DFT results

lone Hf ad-atom directly on NiAl(110), with no layer in between by transition-state theory on rev-vdW-DF2 with r2SCAN+rVV10's prefactor (remark: the same calculation in r2SCAN+rVV10 missed its lab check on barriers) → hopping rate per path in the easiest direction at 25 °C 40 s⁻¹, hopping rate per path in the easiest direction at 100 °C 6600 s⁻¹, hopping rate per path in the easiest direction at 250 °C 2.2e+06 s⁻¹, hopping rate per path in the easiest direction at 400 °C 5.5e+07 s⁻¹